[MACE-MPA-0 (machine-learned potential)] As3Ga5In2N4 [Cm, no. 8]: cell volume per atom = 17.3 Å^3/atom
[DFT (PBEsol)] AsKNa2 [Fm-3m, no. 225]: single-crystal elastic constant C44 = 17.37 GPa, Poisson's ratio from the Hill-averaged bulk and shear moduli = 0.239, longitudinal wave velocity of the polycrystalline aggregate = 3.960 km/s, polycrystalline shear wave velocity = 2.320 km/s, Debye temperature (elastic) = 263.3 K
[optB88-vdW] Cd2NSnY [P4/mmm, no. 123]: density of electronic states g(E) within roughly 0.2 eV on either side of the Fermi level = 0.251 states/eV per atom
[DFT-LDA] Rb2CdCl2Br2 [I4/mmm] (remark: without LO-TO splitting): highest-frequency Γ mode without LO–TO splitting = 275 cm^-1
[r2SCAN meta-GGA] AlHf2Nb [P4/mmm, no. 123], constrained to the Hf2ZrAl lattice: product of resistivity and electron mean free path in the ab plane = 15.33 10⁻¹⁶ Ω m², ρ × λ parallel to the c axis = 10.12 10⁻¹⁶ Ω m²
[PET-MAD-S 1.6 (machine-learned potential)] BrI4Na5 [I4/mmm, no. 139]: single-crystal elastic constant C44 = 10.14 GPa, Poisson's ratio from the Hill-averaged bulk and shear moduli = 0.234, longitudinal wave velocity of the polycrystalline aggregate = 3.076 km/s, polycrystalline shear wave velocity = 1.812 km/s, Debye temperature (elastic) = 188.5 K
[DFT (PBEsol)] AuBaGaZn2 [I4mm, no. 107]: density of electronic states g(E) within roughly 0.2 eV on either side of the Fermi level = 0.550 states/eV per atom, modulus of rigidity (Hill average) = 14.54 GPa, Young's modulus (Voigt–Reuss–Hill average) = 40.49 GPa, single-crystal elastic constant C11 = 108.7 GPa, single-crystal elastic constant C12 = 22.86 GPa, single-crystal elastic constant C13 = 55.08 GPa
[HSE06+BSE] Zn2InGa3O8 [R-3m]: refractive index n at 589 nm with electron-hole interaction = 2.041
[PET-MAD-S 1.6 (machine-learned potential)] AuI2K [P6_3/mmc, no. 194] (remark: doubtful: it relaxed to a cell whose proportions differ from the given one's by over 8%): modulus of rigidity (Hill average) = 1.98 GPa, Young's modulus (Voigt–Reuss–Hill average) = 5.49 GPa, single-crystal elastic constant C11 = 8.99 GPa, single-crystal elastic constant C12 = 4.54 GPa, single-crystal elastic constant C13 = 10.32 GPa, single-crystal elastic constant C33 = 24.82 GPa
[r2SCAN meta-GGA] AuIrS2 [R-3m, no. 166], ε_[0001] = +2%, uniaxial: calculated band-gap energy = 1.20 eV
[r2SCAN-L] GeIr6Si [I-42m, no. 121]: density of electronic states g(E) within roughly 0.2 eV on either side of the Fermi level = 0.607 states/eV per atom
[HSE06 hybrid DFT] Al7N8Sc [P3m1, no. 156]: calculated band-gap energy = 4.24 eV